A Si dangling bond (backed by three Si, a centre of the Pb family) with added SH near the interface of SiO₂ on strained Si₀.₇₅Ge₀.₂₅(110), lattice-matched in-plane to Si (within Si₀.₇₅Ge₀.₂₅, 0.8 Å from interface no. 2) was studied in HISS (remark: one site in one model; shallow levels aren't counted; a lower structure may be missing), where its charge state stable throughout the band gap of Si₀.₇₅Ge₀.₂₅ equals 0.00 e.